Simulation summary

crystal	space group	case	theory	remark	result
pyrite-type GeN2	Pa-3	Ag dopant on a Ge site, sublattice concentration 1/16	DFT (LDA)	-	net spin magnetic moment per cell 1 μ_B; largest local magnetic moment (spin contribution) 0.281 μ_B
LuPd2Si2	I4/mmm	neutral Pd vacancy, 25-atom supercell, referenced to the pure elements	hybrid DFT (HSE06)	doubtful: it includes the strain energy of another functional's geometry	defect formation enthalpy ΔH_f 2.2 eV